## WNF (P3)
r2SCAN meta-GGA results
ρ: 10.16 g/cc
energy above the lowest-energy combination of other phases: 24 meV/atom
cohesive energy: 5.96 eV/atom
electronic DOS g(E<sub>F</sub>): 0.04 per eV per atom

## 6H-BaOsO<sub>3</sub>
r2SCAN meta-GGA results
ρ: 9.28 g/cc
energy above the lowest-energy combination of other phases: 61 meV/atom
cohesive energy: 5.67 eV/atom
electronic DOS g(E<sub>F</sub>): 0.35 per eV per atom

## PdScAlTe<sub>5</sub> (C2/m), ISPIN = 1
r2SCAN+rVV10 results
ρ: 5.83 g/cc
cohesive energy: 3.85 eV/atom
electronic DOS g(E<sub>F</sub>): 0.171 per eV per atom

## Na<sub>2</sub>Cd<sub>2</sub>OTe<sub>2</sub> (P6<sub>3</sub>/mmc)
r2SCAN meta-GGA results
ρ: 4.87 g/cc
energy above the lowest-energy combination of other phases: 41 meV/atom
cohesive energy: 2.63 eV/atom

## Ni<sub>2</sub>PdSnO<sub>5</sub> (C2/c)
r2SCAN+U+rVV10 results
ρ: 7.20 g/cc
energy above the lowest-energy combination of other phases: 97 meV/atom
electronic DOS g(E<sub>F</sub>): 0.18 per eV per atom

## PtSnO<sub>4</sub>(CO<sub>2</sub>) (I4/m)
r2SCAN+rVV10 results
ρ: 5.39 g/cc
energy above the lowest-energy combination of other phases: 91 meV/atom
cohesive energy: 5.07 eV/atom

## Li<sub>3</sub>O (Fd-3m)
r2SCAN meta-GGA results
ρ: 1.04 g/cc
energy above the lowest-energy combination of other phases: 141 meV/atom
cohesive energy: 3.24 eV/atom
electronic DOS g(E<sub>F</sub>): 0.04 per eV per atom

## berlinite (AlPO4) (P3121)
r2SCAN meta-GGA results
ρ: 2.61 g/cc
energy above the lowest-energy combination of other phases: -81 meV/atom
cohesive energy: 5.92 eV/atom
measured: density 2.618 g/cm³ (berlinite, hexagonal, X-ray)